Computed values

TASK on r2SCAN+rVV10 geometries gives tantalum-doped 2H-MoS2 (P63/mmc) at a doping level of 3.7×10²⁰ atoms/cm³ (2% Mo-site substitution) (layered crystal in bulk form, neutral dopant superlattice, r2SCAN+rVV10 cell parameters of the undoped host, SOC excluded) (remark: not checked against measurements) an energy of the conduction valley at K relative to the valley between Γ and K (undoped host) of -0.072 eV and a change on doping in the energy of the conduction valley at K relative to the valley between Γ and K of 0.009 eV.